DFT results

## α-aluminium oxide in R-3c, no. 167, pair made of a substitutional F impurity at the O site and a substitutional C impurity at the O site, charge 0, spin 1/2, about C1 symmetry, nucleus: Al with 5 O at 1.88 to 2.06 Å and 1 C at 1.90 Å, 1.9 Å from the atom with the most spin
DFT-HSE06 results
remark: the isotropic part lacks core polarization
isotropic ²⁷Al HFCC: 6.73 MHz
²⁷Al anisotropic hyperfine constant b (A∥ = a + 2b): 4.69 MHz

## wurtzite aluminium nitride in P63mc, no. 186, pair made of a substitutional Sc impurity at the Al site and a substitutional Mg impurity at the Al site, charge 0, spin 1/2, about Cs symmetry, nucleus: Al with 4 N at 1.89 to 1.90 Å, 2.86 Å from the atom with the most spin
DD-PBE0 on HSE06 geometries results
remark: the isotropic part lacks core polarization
isotropic ²⁷Al HFCC: 8.18 MHz
²⁷Al anisotropic hyperfine constant b (A∥ = a + 2b): 0.42 MHz